Computed values

La3CuSnSe7 (P63), -1.5% uniaxial strain along [11-20] | r2SCAN+rVV10 | strain-induced change in total energy: 1.314 meV per atom | axial stress under uniaxial loading (tensile positive): -1.028 GPa
Cd2MgSTe2 (Cm, monoclinic) | PBEsol (remark: without LO-TO splitting) | maximum zone-center phonon frequency (no LO-TO splitting): 334 cm⁻¹
TaW3Nb2 (Cmm2) | HSE06 | average DOS within approximately ±0.2 eV of the Fermi level: 0.640 states/eV per atom
Al5IrTi (P4/mmm, tetragonal) | WC | average DOS within approximately ±0.2 eV of the Fermi level: 0.444 states/eV per atom
NbNi5 (P-62m, hexagonal) | PET-OMat-S (machine-learned potential) | elastic stiffness constant C44: 64.11 GPa | Poisson's ratio (Voigt–Reuss–Hill average): 0.355 | isotropic aggregate V_P: 5.712 km/s | transverse elastic wave velocity in the polycrystal: 2.711 km/s | Θ_D (elastic): 398.1 K
BiLi3 (P6_3/mmc, hexagonal) | B1WC | calculated E_gap: 1.03 eV; vs experimental value: BiLi3 (Fm-3m): band gap 0.7 eV (thermal gap)
InPtRh2 (I4/mmm, tetragonal) | PBEsol+DMFT | maximum dynamically screened moment of a d shell in the paramagnetic state: 0.165 μB | largest instantaneous d-shell moment m_inst: 1.239 μB | quasiparticle mass renormalisation: 1.179
W2ZnO4 (Fd-3m) | vdW-DF3-opt2 | average DOS within approximately ±0.4 eV of the Fermi level: 0.397 states/eV per atom
AgCsPo (P4/nmm, tetragonal), +3% biaxial strain in the (001) plane | PBEsol (remark: without LO-TO splitting) | maximum zone-center phonon frequency (no LO-TO splitting): 86 cm⁻¹
O4Sr3Zn (Cmmm, orthorhombic) | PBEsol | mean atomic volume: 15.3 Å3/atom
MgZnGeO4 (Cmc21) | LDA | calculated E_gap: 2.21 eV
MgMn2Au3 (P4/mmm) | r2SCAN+rVV10 (remark: not the ground state) | average DOS within approximately ±0.2 eV of the Fermi level: 0.393 states/eV per atom | DOS spin polarization near E_F: -29.98 % | largest single-site spin moment (m_max): 4.272 μB
ordered Hg0.25Zn0.75S (Cm, monoclinic), at 2 GPa | MACE-MPA-0 (machine-learned potential) (remark: without LO-TO splitting) | maximum zone-center phonon frequency (no LO-TO splitting): 319 cm⁻¹
BiGaO3 (Cm, monoclinic), -1% biaxial strain in the (001) plane | MACE-MPA-0 (machine-learned potential) | strain-induced change in total energy: 1.696 meV per atom | ⟨σ_∥⟩ (tension positive): -2.022 GPa
Al3LuO6 (R3, rhombohedral) | PBEsol | bulk modulus K: 200 GPa
ordered Cd0.4Zn0.6Te (I-4m2, tetragonal) | bond-order (force field) | mean atomic volume: 30.0 Å3/atom
ordered AgAlS0.5Se1.5 (C2, monoclinic) | PBEsol | mean atomic volume: 23.1 Å3/atom
F4Pd (Fdd2, orthorhombic), +0.8% biaxial strain in the (001) plane | PBEsol (remark: without LO-TO splitting) | maximum zone-center phonon frequency (no LO-TO splitting): 659 cm⁻¹
ordered In0.75Ga0.25Te0.25Se0.25S0.5 (Pm, monoclinic) | EV93 | m_h* (harmonic average over directions): 0.960 m_0
GeSi3C6 (Cm), at 10 GPa | PBEsol | mean atomic volume: 9.3 Å3/atom
TlMgBiBr6 (P312) | r2SCAN0 | calculated smallest valence-to-conduction band gap at the same k-point: 4.856 eV
Ge3Si11 (R3m), +2.4% uniaxial strain along [1-100] | HSE06 | mean atomic volume: 20.9 Å3/atom
eta-N2Ti3 | HSE06 | lowest Γ-point phonon frequency excluding acoustic modes (imaginary reported as negative): 164.7 cm⁻¹
CaO6OsRu (P312, trigonal) | PBEsol+SOC | largest single-site spin moment (m_max): 0.000 μB
Co2GeTi (Fm-3m, cubic), +2% biaxial strain in the (110) plane | r2SCAN | density: 7.893 g/cc | average distance from each atom to its closest neighbor: 2.506 Å | minimum distance from Ge to its nearest neighbors: 2.504 Å | longest Ge bond length in the first coordination shell: 2.566 Å | ε_⊥ (normal to the (110) plane): -1.373 %
Na2NiPd2Se4 (Fmmm, orthorhombic) | HSE06 | average electron effective mass: 0.38 m_0
BiIn5Sb2SnTe (P1, triclinic) | r2SCAN | mean nearest-neighbour (NN) distance of bismuth for a coordination number of 4: 2.915 Å
Au2PSe4 (I-42m, tetragonal), on the lattice of Cu2PSe4 | r2SCAN | average distance from each atom to its closest neighbor: 2.302 Å | average Au-site bond length (4 nearest neighbors): 2.506 Å
NiPZr (P-6m2, hexagonal) | PET-OMat-S (machine-learned potential) | mean atomic volume: 14.8 Å3/atom
HgK2Te2 (I4/mmm, tetragonal) | HSEsol | calculated E_gap: 2.10 eV
F6IrRb (R-3m, rhombohedral), on the lattice of KIrF6 | PBEsol | lowest Γ-point phonon frequency excluding acoustic modes (imaginary reported as negative): -40.56 cm⁻¹
Sr2CaMgO4 (I-4m2) | r2SCAN (remark: doubtful: the cell and its end members may not have kept one structure) | alloy formation enthalpy from the I41/amd parent compounds SrCaO2 and SrMgO2: 26.32 meV per atom